First-principles data

- beryllium cadmium telluride Be₄CdTe₅ (I-4m2, no. 119), (100) surface plane, film thickness 4.1 Å: HISS+SOC calculated energy gap 2.9 eV
- Ca₂CdSbBi (Cmc2₁, no. 36), (100) surface plane, film thickness 9.3 Å: HISS calculated energy gap 0.8 eV
- TaVCdBr6 (Cm): LDA calculated energy gap 0.0 eV
- yttrium cobalt telluride Y₃CoTe (P2₁/m, no. 11), (110) surface plane, film thickness 6.9 Å: HSE06 calculated energy gap 0.0 eV
- BaPo (Fm-3m): HSE12s calculated energy gap 2.0 eV
- CsKNaP (P-3m1), (10-10) surface, 13.5 Å film: HSE06 (remark: doubtful: the result may have an error that comes from the set-up or the analysis) calculated energy gap 0.4 eV
- yttrium zirconate (C2/m, no. 12): r²SCAN+D3(BJ)-ATM calculated energy gap 5.0 eV
- MgTiIrGa (F-43m), (110) surface, 10.9 Å film: HSEsol+SOC calculated energy gap 0.0 eV
- ZrTaC (C2/m), (110) surface, 9.1 Å film: HSE06 calculated energy gap 0.0 eV
- ScAuAgGa intermetallic (F-43m, no. 216), (110) surface plane, film thickness 6.9 Å: HSE06 calculated energy gap 0.0 eV
- CoNi₂Cu intermetallic (P4/mmm, no. 123), (110) surface plane, film thickness 7.0 Å: HSE12s calculated energy gap 0.0 eV
- iridium monosilicide (P2₁/c, no. 14), (100) surface plane, film thickness 4.2 Å: optPBE-vdW calculated energy gap 0.0 eV
- manganese nickel oxide Mn₂NiO₈ (P-3, no. 147), two-dimensional crystal, 2 ML: HSE06 calculated energy gap 2.0 eV
- HfNbIn (I4mm), (110) surface, 17.5 Å film: r2SCAN calculated energy gap 0.0 eV
- Pd₃Ni intermetallic, (0001) slab, ca. 9 Å thick: r2SCAN calculated energy gap 0.0 eV
- Ta₂Nb₂Ru intermetallic (I4/mmm, no. 139), (101) surface plane, film thickness 9.4 Å: HISS calculated energy gap 0.0 eV
- AgNiO2 (C2/c), (001) surface, 9.9 Å film: r2SCAN calculated energy gap 0.0 eV
- hafnium niobium nitride Hf₃NbN₄ (R-3m, no. 166), (11-20) surface plane, film thickness 4.7 Å: r2SCAN calculated energy gap 0.0 eV
- alpha2-trititanium aluminide, (10-11) surface plane, film thickness 10.1 Å: HISS calculated energy gap 0.0 eV [lab value: bulk Ti3Al (P63/mmc): band gap = 0 eV (metallic, no gap)]
- Cs4OBr2 (I4/mmm): HSE06 calculated energy gap 1.8 eV
- Ta₈Pb intermetallic (I4/mmm, no. 139): r2SCAN calculated energy gap 0.0 eV
- TaWCr₂ intermetallic (Fm-3m, no. 225): HSE03+SOC calculated energy gap 0.0 eV
- tantalum molybdenum gallium carbide Ta₃MoGa₂C₂ (P3m1, no. 156), (11-20) surface plane, film thickness 7.7 Å: vdW-DF3-opt1 calculated energy gap 0.0 eV
- cesium sodium zinc sulfide CsNaZnS₂ (C2/c, no. 15): LDA calculated energy gap 2.2 eV
- barium gallium oxide Ba₄GaO (Pmn2₁, no. 31), (110) surface plane, film thickness 12.4 Å: HSE06 calculated energy gap 0.0 eV
- platinum iron oxide PtFeO₂ (R-3m, no. 166), (11-20) surface plane, film thickness 8.3 Å: r²SCAN+rVV10 calculated energy gap 0.0 eV
- 1T-hafnium disulfide: HISS calculated energy gap 2.2 eV [lab value: band gap = 1.96 eV (indirect)]
- calcium lanthanum copper oxide CaLa₂Cu₂O₆ (I4/mmm, no. 139): HSE06 calculated energy gap 0.0 eV
- SnGe₈C (R3m, no. 160), (11-20) surface plane, film thickness 7.9 Å: HSE06 calculated energy gap 0.2 eV
- SnPtO4 (Cmmm), (100) surface, 16.3 Å film: LDA calculated energy gap 0.0 eV
- ScPt5 (P6/mmm): PBEsol calculated energy gap 0.0 eV
- lanthanum(III) telluride (Fddd, no. 70): PBEsol calculated energy gap 1.0 eV [lab value: La2Te3 (I-43d): band gap = 1.4 eV]